| formula | symmetry | functional | remark | result |
|---|---|---|---|---|
| MgBeSe<sub>2</sub> | Cm, #8 | r²SCAN+D3(BJ)-ATM | - | harmonic mean of the directional hole effective masses 0.517 m_0 |
| Ba<sub>5</sub>SrS<sub>3</sub>I<sub>6</sub> | Cm, #8 | r²SCAN+D3(BJ) | - | harmonic mean of the directional hole effective masses 0.848 m_0; enthalpy of mixing ΔH<sub>mix</sub> from the R-3m end members Sr<sub>2</sub>SI<sub>2</sub> and Ba<sub>2</sub>SI<sub>2</sub> 3.655 meV/atom |
| ordered Na<sub>0.75</sub>Li<sub>0.25</sub>O | Cm, #8 | PBEsol | doubtful | harmonic mean of the directional hole effective masses 3.742 m_0 |
| Cd4SeTe3 | Amm2 | EV93 | - | harmonic mean of the directional hole effective masses 0.263 m_0 |
| In<sub>2</sub>SbAsS<sub>6</sub>Se<sub>2</sub> | P1, #1 | vdW-DF-cx | - | harmonic mean of the directional hole effective masses 1.063 m_0 |
| NiRe2O8 | P-3m1 | r²SCAN+rVV10 | - | harmonic mean of the directional hole effective masses 3.390 m_0; maximum site-projected spin moment 1.707 μ_B |
| CaHgO<sub>2</sub> | P6<sub>3</sub>/mmc, #194 | r²SCAN+D3(BJ)-ATM | - | harmonic mean of the directional hole effective masses 1.214 m_0 |
| CdZnSiGeAs4 | I-4 | HSE06 | - | harmonic mean of the directional hole effective masses 0.163 m_0; enthalpy of mixing ΔH<sub>mix</sub> from the I-4 end members CdZnSi<sub>2</sub>As<sub>4</sub> and CdZnGe<sub>2</sub>As<sub>4</sub> 2.090 meV/atom |
| InSc<sub>3</sub>O<sub>6</sub> | Cm, #8 | PBEsol | - | harmonic mean of the directional hole effective masses 2.728 m_0 |
| ordered Ba<sub>1.5</sub>Sr<sub>0.5</sub>NiH<sub>4</sub> | Amm2, #38 | r²SCAN | doubtful | harmonic mean of the directional hole effective masses 1.083 m_0 |
| ordered Sr<sub>0.5</sub>Ca<sub>0.5</sub>LaAgTe<sub>3</sub> | Pm, #6 | r²SCAN | - | harmonic mean of the directional hole effective masses 0.471 m_0; G<sub>H</sub> 19.58 GPa; Young's modulus (Voigt–Reuss–Hill average) 50.15 GPa; enthalpy of mixing ΔH<sub>mix</sub> from the P21/m end members CaLaAgTe<sub>3</sub> and SrLaAgTe<sub>3</sub> 2.695 meV/atom; isotropic Poisson ratio (VRH) 0.280; longitudinal wave velocity of the polycrystalline aggregate 3.319 km s⁻¹ |
| Na<sub>2</sub>CdTiO<sub>4</sub> | I-4, #82 | r²SCAN+D3(BJ)-ATM | - | harmonic mean of the directional hole effective masses 2.856 m_0 |
| ordered Al<sub>0.1</sub>In<sub>0.3</sub>Ga<sub>0.6</sub>P | P1, #1 | PBEsol | - | harmonic mean of the directional hole effective masses 0.237 m_0; enthalpy of mixing ΔH<sub>mix</sub> from the Imm2 end members In<sub>2</sub>Ga<sub>3</sub>P<sub>5</sub> and Al<sub>2</sub>Ga<sub>3</sub>P<sub>5</sub> 0.197 meV/atom |
| Ca<sub>3</sub>TaN<sub>3</sub> | Cmcm, #63 | r²SCAN | doubtful | harmonic mean of the directional hole effective masses 0.534 m_0 |
| BeZn<sub>4</sub>Se<sub>3</sub>Te<sub>2</sub> | Imm2, #44 | r²SCAN+SOC | - | harmonic mean of the directional hole effective masses 0.276 m_0 |
| ordered Cs<sub>0.5</sub>Rb<sub>0.5</sub>LiMoO<sub>4</sub> | P3, #143 | TASK | doubtful | harmonic mean of the directional hole effective masses 6.419 m_0 |